Calculated properties

When an ordered AlP0.8As0.2(100) slab (space group I-4) (4.4 Å thick film) is calculated with revPBE, the ionization energy is 5.40 eV.
We ran PBEsol on a zinc-blende boron phosphide(110) slab (space group F-43m) (8.0 Å thick film) and found that its ionization energy is 5.67 eV.